formula, case, theory, remark, result
amorphous HfO2 film surface with an areal OH density of 6.7/nm², "bis(ethylcyclopentadienyl)ruthenium adsorbed on a full inhibitor layer of butylphosphonic acid (bound by BuPO3H2 + OH* → PC4H10O3* + H2O; 3.3 per nm²), less one molecule per cell,, 10 Pa gas pressure, 1.19 nm² cell", transition-state theory on optB88-vdW//r²SCAN+rVV10, not checked against measurements; one patch of a glass that a learned potential made; with estimated vibrations, "log10 of the equilibrium fractional coverage by the intact molecule at 250 °C, ignoring reactions -0.1"
amorphous Al2O3 film surface with an areal OH density of 7.2/nm², "bis(ethylcyclopentadienyl)ruthenium adsorbed on a full inhibitor layer of acetic acid (bound by AcOH + OH* → C2H3O2* + H2O; 5.4 per nm²), 10 Pa gas pressure, 1.11 nm² cell", transition-state theory on rev-vdW-DF2//r²SCAN+rVV10, not checked against measurements; crowded by its periodic images; one patch of a glass that a learned potential made; the reference layer relaxed to a lower form; the slab has a lower form; with estimated vibrations, "log10 of the equilibrium fractional coverage by the intact molecule at 250 °C, ignoring reactions -8.1"
"Cu2O(100) with a bridging OH density of 5.6 nm⁻², as a model of the native oxide on Cu", "MoCl5 adsorbed on a full inhibitor layer of acetylacetone (enol) (bound by Hacac + OH* → C5H7O2* + H2O; 2.8 per nm²), less one molecule per cell,, 10 Pa gas pressure, 1.43 nm² cell", transition-state theory on HSE06-D3(BJ)//r²SCAN+rVV10, not checked against measurements; with estimated vibrations, "log10 of the equilibrium fractional coverage by the intact molecule at 400 °C, ignoring reactions 0.0"
"amorphous Si3N4 film surface with NH2 and NH site densities of 4.3 and 4.3 nm⁻², respectively", "HfCl4 adsorbed on a full inhibitor layer of butyltrihydroxysilane (bound by Si(nBu)(OH)3 + NH2* → SiC4H11O3* + NH3; 3.4 per nm²), 10 Pa gas pressure, 1.16 nm² cell", transition-state theory on ωB97M-V//r²SCAN+rVV10, not checked against measurements; it binds more strongly between the inhibitors; one patch of a glass that a learned potential made; rates may be too high at low temperature; the slab has a lower form; with estimated vibrations, "log10 of the equilibrium fractional coverage by the intact molecule at 250 °C, ignoring reactions -1.5"
Si(100) (2×1) reconstructed surface with every dimer atom capped by one H, "(cyclopentadienyl)tris(dimethylamido)hafnium adsorbed, 10 Pa gas pressure, 1.18 nm² cell", transition-state theory on r²SCAN+rVV10, not checked against measurements, "log10 of the equilibrium fractional coverage by the intact molecule at 250 °C, ignoring reactions -9.5"
amorphous SiO2 film surface with an areal OH density of 4.1/nm², "Mo(CO)6 adsorbed on a full inhibitor layer of (dimethylamino)trimethylsilane (bound by SiMe3(NMe2) + H* → SiC3H9* + C2H7N; 2.8 per nm²), 10 Pa gas pressure, 1.45 nm² cell", transition-state theory on ωB97M-V//r²SCAN+rVV10, not checked against measurements; one patch of a glass that a learned potential made; the slab has a lower form; with estimated vibrations, "log10 of the equilibrium fractional coverage by the intact molecule at 250 °C, ignoring reactions -7.6"
clean Ru(0001), "tetrakis(dimethylamido)hafnium adsorbed on a full inhibitor layer of benzaldehyde (bound by benzaldehyde → C7H5O* + ½ H2; 2.5 per nm²), 10 Pa gas pressure, 1.57 nm² cell", transition-state theory on r²SCAN+rVV10, not checked against measurements; with estimated vibrations, "log10 of the equilibrium fractional coverage by the intact molecule at 250 °C, ignoring reactions -7.1"
clean W(110), "bis(diethylamino)silane adsorbed on a full inhibitor layer of (dimethylamino)trimethylsilane (bound by SiMe3(NMe2) → SiC5H14N* + ½ H2; 2.0 per nm²), less one molecule per cell,, 10 Pa gas pressure, 1.48 nm² cell", transition-state theory on rev-vdW-DF2//r²SCAN+rVV10, not checked against measurements; with estimated vibrations, "log10 of the equilibrium fractional coverage by the intact molecule at 250 °C, ignoring reactions 0.0"